Calculated properties

vdW-DF2 predicts that ordered Ge0.5Si0.5O2 (Cmmm) (+0.8% biaxial strain in the (010) plane) has a V/N of 9.4 Å³/atom.
DFT (r2SCAN) predicts that Sr2TaNO3 (Cmcm) (-2.4% biaxial strain in the (010) plane) has a frequency of the lowest Γ-point optical mode (negative values denote imaginary frequencies) of -36.81 cm-1.
mBJ predicts that the zinc chromium fluoride ZnCrF6 (R-3) (+1.2% uniaxial strain along [0001]) has a theoretical energy gap of 3.06 eV.
hybrid DFT (HSE06) predicts that TiSi3C4 (Amm2) (+2% biaxial strain in the (001) plane) has a theoretical energy gap of 2.33 eV.